Compound & Space group & Case & Theory & Remark & Result \\
\hline
ScInGa2N4 & C2/m & (010) surface, 7.8 Å film & HSE06 & - & calculated direct band gap 0.524 eV \\
PtNi3Cu2Al4 & P3m1 & (11-20) surface, 8.0 Å film & r²SCAN & - & D(E) averaged from about 0.2 eV below to about 0.2 eV above E_F 0.499 states/eV per atom \\
Pt2CuAl & P4/mmm & In substituting for Cu, 12.5% In & PBEsol & - & D(E) averaged from about 0.4 eV below to about 0.4 eV above E_F 0.220 states/eV per atom \\
CrVO4-type PVO4 & - & - & AM05 & not the ground state; doubtful & calculated largest energy gap near the Fermi level 0.352 eV \\
YFeF6 & - & Co substituting for Fe in a sheet, 25% Co & r2SCAN+rVV10 & - & electron affinity (EA) 7.29 eV \\
ZrInSn & Cmcm, orthorhombic & (001) surface, film 10.4 angstroms in thickness & MACE-MPA-0 (machine-learned potential) & - & specific surface energy 0.98 J/m2 \\
Hf4TiSSe9 & Cm, monoclinic & sheet, 1-layer & HSE06+D3 & - & avg. NN distance r_NN 2.598 Å; thickness d from the bottommost to the topmost atom 3.239 Å; lattice constant a 3.698 Å; lattice constant b 31.92 Å \\
TlCoCl3 (thallium cobalt trichloride) & P63/mmc, hexagonal & (10-10) surface, film 5.9 angstroms in thickness & PET-OMat-S (machine-learned potential) & - & specific surface energy 0.05 J/m2 \\